Simulation summary

Li2Ti2CoIrSi2 (space group No. 115) | r2SCAN | m_e* (DOS) 3.1 m_0 | N_C (300 K) 1.4e+20 cm⁻³ | gap to the next-higher conduction band 0.00 eV | hole effective mass m_h* 1.8 m_0 | m_h* (DOS) 3.3 m_0 | effective DOS N_v (T = 300 K) 1.5e+20 cm⁻³